Task: estimate the r2SCAN+U result for Sr2VSi2O8 (space group P4bm, tetragonal) (remark: the magnetic order is undecided).
Answer: magnetic moment per atom 0.00 Bohr magnetons per atom

Q: What does DFT (r2SCAN) give for Y2Hf2O7 (space group Cm, monoclinic)?
A: The magnetic moment per atom is 0.00 Bohr magnetons per atom.

Q: What does r2SCAN+D4 give for SeICl3 (space group I-43m, cubic)?
A: The magnetic moment per atom is 0.00 Bohr magnetons per atom.

Task: estimate the DFT (PBE) result for Pd4Ge (space group I4/m, tetragonal).
Answer: magnetic moment per atom 0.00 Bohr magnetons per atom

Task: estimate the DFT (r2SCAN) result for AgAuF5 (space group P-1).
Answer: magnetic moment per atom 0.00 Bohr magnetons per atom

Q: What does BEEF-vdW give for CeSi2 (space group I41/amd, tetragonal) (remark: the magnetic order is undecided)?
A: The magnetic moment per atom is 0.21 Bohr magnetons per atom.

Task: estimate the r2SCAN+rVV10 result for NaMg3AlS5 (space group Cm, monoclinic).
Answer: magnetic moment per atom 0.00 Bohr magnetons per atom

Task: estimate the hybrid DFT (HSE06) result for TlNO3 (space group R3m).
Answer: magnetic moment per atom 0.00 Bohr magnetons per atom

Q: What does DFT (r2SCAN) give for Ba2ZnO2Br2 (space group I4/mmm, tetragonal)?
A: The magnetic moment per atom is 0.00 Bohr magnetons per atom.

Q: What does DFT (PBE) give for LaCo4B4 (space group P42/n, tetragonal)?
A: The magnetic moment per atom is 0.00 Bohr magnetons per atom.

Q: What does DFT (r2SCAN) give for BaBiSb (space group P21/m)?
A: The magnetic moment per atom is 0.00 Bohr magnetons per atom.

Q: What does DFT (r2SCAN) give for Th4Ni3Ir (space group Pmc21, orthorhombic)?
A: The magnetic moment per atom is 0.00 Bohr magnetons per atom.

Task: estimate the r2SCAN+rVV10 result for K2LiP (space group P63/mmc, hexagonal).
Answer: magnetic moment per atom 0.00 Bohr magnetons per atom

Task: estimate the DFT (r2SCAN) result for K7Cu2F11 (space group Amm2, orthorhombic).
Answer: magnetic moment per atom 0.00 Bohr magnetons per atom

Task: estimate the hybrid DFT (HSE06) result for CuFeO(AsO4) (space group C2/c, monoclinic).
Answer: magnetic moment per atom 0.00 Bohr magnetons per atom

Task: estimate the DFT (r2SCAN) result for GdCuOSe (space group P4/nmm).
Answer: magnetic moment per atom 0.00 Bohr magnetons per atom